Simulation summary

According to r2SCAN+rVV10, Zn2GeSe4 (I-42m) has a formation energy of -0.6 eV/atom.

According to r2SCAN, ZrRu3C (Pm-3m) has a density of 9.99 g/cm³, an energy above competing phases of 28 meV/atom, a cohesive energy of 6.80 eV/atom and a states at Fermi level of 0.27 per eV per atom.

At the r2SCAN+rVV10 level, CdTeI (C2/m) shows a volume of 37 Å³/atom.

At the r2SCAN level, the (331) surface of TaVCo4 (F-43m) shows a surface energy of 2.9 J/m2.

According to r2SCAN+DMFT at 600 K with a fixed double counting, paramagnetic, with an assumed rate for phonons, DyCo4B (P6/mmm) has a resistivity at 600 K by DMFT of 81 μΩ cm.

At the r2SCAN level, K2AgP (Cmcm) shows a formation energy of -0.5 eV/atom.

According to r2SCAN, NaPd4Tl6 (I-42m) has a density of 10.62 g/cm³, an energy above competing phases of 9 meV/atom, a cohesive energy of 2.92 eV/atom and a states at Fermi level of 0.48 per eV per atom.

At the r2SCAN level, Ti5Al2C3 (R-3m) shows a ratio of the second-greatest to the greatest of the three principal plasma energies of 1, a share of sunlight that a flat surface absorbs of 49 %, a transmittance of daylight through a film 10 nm thick of 27 %, a plasmonic quality −ε1/ε2 at 633 nm of 0.00, a reflectance at 633 nm of 46 % and a contrast of the reflectance between polarisations at 633 nm of 12 points.

At the r2SCAN+rVV10 level, CrSeBr (Pmmn) shows a shear modulus of 24 GPa and a Young's modulus of 58 GPa.

At the r2SCAN level, Rh2Ge (Pnma) shows a formation energy of -0.5 eV/atom.

At the r2SCAN+U level, Fe5O(PO4)3 (P21/m) shows a largest atomic moment of 3.90 μB, a magnetisation of 0.00 T and a lead of parallel spins over the best other order of -18 meV per magnetic atom.

According to r2SCAN, ScFe2 (Fd-3m) has a bulk modulus of 113 GPa.

According to r2SCAN+rVV10, Dy4MgS7 (Cm) has a density of 5.73 g/cm³ and an energy above competing phases of 24 meV/atom.

At the r2SCAN+rVV10 level, Y10Sn3Te3 (P-62m) shows a formation energy of -1.0 eV/atom.

According to r2SCAN+rVV10, the (101) surface plane of ordered CuAlTe0.5Se1.5 (C2) has a surface energy of 0.6 J/m2.

According to HSE06, WSiO5 (C2/c) has a volume of 13 Å³/atom.

According to r2SCAN, RbPd4S2 (Cmmm) (remark: the magnetic order is undecided) has a magnetic moment of 0.0 μB/atom.

At the r2SCAN+rVV10 level, CaGa2SnAs4 (I-42m) shows a computed band gap of 0.6 eV.

According to G0W0@r2SCAN, La2MgN2 (I4/mmm) (start: r²SCAN) has a quasiparticle weight Z at the Fermi level by G0W0 from r2SCAN of 0.67, a narrowing of the bands at the Fermi level by G0W0 from r2SCAN of -11 % and an occupied bandwidth by G0W0 from r2SCAN of 4.72 eV.

According to r2SCAN, CuAlTeSe (Cc) has a bulk modulus of 63 GPa.

According to HSE06, CuGaTeS (Cc) has a computed least direct gap of 1.65 eV, a density of 5.30 g/cm³ and an energy above competing phases of 39 meV/atom.

At the r2SCAN+rVV10 level, BaMg5Sb4 (P-3m1) shows a magnetic moment of 0.0 μB/atom.

According to HSE06, Al2CS (I-42d) has a lattice thermal conductivity along a at 300 K by the Boltzmann equation in HSE06 of 60.30 W/(m K), a lattice thermal conductivity along b at 300 K by the Boltzmann equation in HSE06 of 60.30 W/(m K), a lattice thermal conductivity along c at 300 K by the Boltzmann equation in HSE06 of 67.26 W/(m K), a free path beyond which half of the heat is carried at 300 K by the Boltzmann equation in HSE06 of 125.9 nm, a mean lattice thermal conductivity with one isotope of each element at 300 K by the Boltzmann equation in HSE06 of 63.70 W/(m K) and a share of the heat-carrying phonons' scattering that is by four-phonon collisions at 300 K by the Boltzmann equation in HSE06 of 5.2 %.

According to r2SCAN+rVV10, WC-type ZrSe has a bulk modulus of 130 GPa.

According to r2SCAN, BaDyCuTe3 (Cmcm) has a shear modulus of 19 GPa and a Young's modulus of 49 GPa.

At the isotropic Eliashberg theory in r2SCAN level, C40 HfSn2 shows a superconducting temperature by isotropic Eliashberg theory in r2SCAN of 0.0 K.

According to r2SCAN, Ca3RhGa3 (C2/m) has a magnetic moment of 0.0 μB/atom.

According to r2SCAN+rVV10, Ta8Os (R-3) has a shear modulus of 75 GPa and a Young's modulus of 201 GPa.

At the HSE06 level, MgGeTeO6 (P312) shows a computed least direct gap of 4.99 eV, a density of 5.47 g/cm³ and an energy above competing phases of -9 meV/atom.

According to r2SCAN+rVV10, Zr3RhO (Cmcm) has a bulk modulus of 171 GPa.

At the r2SCAN level, LuYO2(O2) (Cm) shows a highest vibration at Γ, without the longitudinal shift of 909 cm⁻¹, a strongest Raman line between 700 and 1400 cm⁻¹ of 909 cm⁻¹, a scattering efficiency of the strongest Raman line between 700 and 1400 cm⁻¹ of 538.3 10⁻⁹ per cm and steradian, a share of the strongest Raman line between 700 and 1400 cm⁻¹ in the spectrum's area of 59 % and a scattering efficiency of all the Raman lines between 700 and 1400 cm⁻¹, longitudinal ones aside of 538.3 10⁻⁹ per cm and steradian.

At the linear response in PBEsol level, AsTe (Fm-3m) shows an electron-phonon coupling λ of 0.89.